DFT results

GGA-PBEsol run on BaGa (R-3m), under uniaxial strain of -3% in the [11-20] direction (remark: without LO-TO splitting) finished: ω_max(Γ) = 229 cm⁻¹